Computed values

DD-RSH-CAM run on ZrHfO4 in No. 4, point defect Li_Zr, atomically ordered alloy finished: distance from the Li atom to its nearest neighbour, O (charge +2) = 1.91 Å, displacement of the Li atom from the lattice site (charge +2) = 0.68 Å, distance from the Li atom to its nearest neighbour, O (charge +1) = 1.95 Å, displacement of the Li atom from the lattice site (charge +1) = 0.48 Å, distance from the Li atom to its nearest neighbour, O (charge -1) = 1.95 Å, displacement of the Li atom from the lattice site (charge -1) = 0.33 Å
DFT-HSE06 run on Aurivillius-phase Ta2Bi2SrO9 in No. 36, point defect Li_Bi (remark: this charge state isn't settled) finished: distance from the Li atom to its nearest neighbour, O (charge +3) = 1.90 Å, displacement of the Li atom from the lattice site (charge +3) = 1.45 Å, distance from the Li atom to its nearest neighbour, O (charge +2) = 1.89 Å, displacement of the Li atom from the lattice site (charge +2) = 1.62 Å, distance from the Li atom to its nearest neighbour, O (charge -2) = 1.95 Å, displacement of the Li atom from the lattice site (charge -2) = 0.76 Å
DFT-HSE06 run on alpha-Ga2O3 in No. 167, point defect Li_Ga (remark: this charge state isn't settled) finished: distance from the Li atom to its nearest neighbour, O (charge +4) = 1.83 Å, displacement of the Li atom from the lattice site (charge +4) = 0.77 Å